Computed values

- tetragonal KRaBiTeO6 [P4/nmm]: r²SCAN electron effective mass m* 0.34 mₑ
- rhombohedral CsAuAl2Br8 [R-3]: r2SCAN+rVV10 electron effective mass m* 0.56 mₑ
- monoclinic GdV2O4 [C2]: r2SCAN+U electron effective mass m* 7.90 mₑ
- orthorhombic K4TlPu3O12 [Fmmm]: r²SCAN electron effective mass m* 4.80 mₑ
- Ag2GeS3 [Cmc21]: r²SCAN electron effective mass m* 0.20 mₑ
- C14H13BrN2OS [P-1]: r2SCAN+rVV10 electron effective mass m* 18.00 mₑ
- tetragonal Ag2SO4 [I-42m]: r²SCAN electron effective mass m* 0.50 mₑ
- monoclinic C6H16I2N2Pd [C2/c]: r2SCAN+rVV10 electron effective mass m* 1.40 mₑ
- triclinic AgCoO3 [P-1]: r2SCAN+U electron effective mass m* 1.90 mₑ
- orthorhombic Na2HgGaF8 [Cmmm]: r²SCAN electron effective mass m* 28.00 mₑ
- tetragonal ordered Mg0.2Hg0.8Se [I-4m2]: HSE06+SOC electron effective mass m* 0.05 mₑ
- orthorhombic Li6NBr3 [Ibca]: r²SCAN electron effective mass m* 0.41 mₑ
- C17H13FN2OS [P-1]: r2SCAN+rVV10 electron effective mass m* 2.80 mₑ
- monoclinic CsCuZn2Cl6 [C2/c]: r2SCAN+rVV10 electron effective mass m* 0.50 mₑ
- orthorhombic Li4GeO4 [Cmcm]: r²SCAN electron effective mass m* 0.59 mₑ
- orthorhombic NaV2O5 [Pmn2_1]: r2SCAN+U electron effective mass m* 35.00 mₑ
- tetragonal Rb2GeBr2Cl4 [I4/mmm]: r2SCAN+rVV10 electron effective mass m* 0.46 mₑ
- C17H11ClO2 [P21]: r2SCAN+rVV10 electron effective mass m* 5.60 mₑ
- orthorhombic TeSO4 [Ima2]: r²SCAN electron effective mass m* 0.72 mₑ
- triclinic Na2LiMnBr6 [P1]: r2SCAN+U+rVV10 electron effective mass m* 5.40 mₑ
- Ba3LaZnWReO12 [R3m]: r²SCAN electron effective mass m* 2.40 mₑ
- rhombohedral NaPb2InCl6 [R3]: r2SCAN+rVV10 electron effective mass m* 2.20 mₑ
- triclinic C18H10F4 [P-1]: r2SCAN+rVV10 electron effective mass m* 4.00 mₑ
- monoclinic C17H16INO2 [P2_1]: r2SCAN+rVV10 electron effective mass m* 5.00 mₑ
- tetragonal NaAmNb4O12 [I4/mmm]: r²SCAN electron effective mass m* 13.00 mₑ
- tetragonal CaYMo2O8 [I-4]: r2SCAN+U electron effective mass m* 5.70 mₑ
- triclinic CuZn2WO6 [P1]: r²SCAN electron effective mass m* 5.60 mₑ
- CsH2I [Pmmn]: r2SCAN+rVV10 electron effective mass m* 1.00 mₑ
- triclinic C22H10Br2F4 [P-1]: r2SCAN+rVV10 electron effective mass m* 9.80 mₑ
- 2H-CuAlO2: r²SCAN electron effective mass m* 0.75 mₑ
- NaTlTiCl6 [P312]: r2SCAN+rVV10 electron effective mass m* 4.00 mₑ
- orthorhombic LiAgPbBr4 [Imma]: r2SCAN+rVV10 electron effective mass m* 0.53 mₑ